Calculated properties

r²SCAN run on MgMnPt2 (space group No. 139) finished: average volume per atom = 15.1 A^3/atom
LDA against the same mixture run on TlHgF3 (space group No. 221), compare: mixture finished: LDA energy relative to the mixture of competing phases = 92 meV/atom
r²SCAN run on Ru2Ir2Zn (space group P-3m1) finished: magnetic moment per atom = 0.00 μB/atom
GGA-PBEsol run on Zr15O2 (space group No. 147) finished: theoretical density = 6.79 g/cm^3, electronic DOS g(E_F) = 1.02 per eV per atom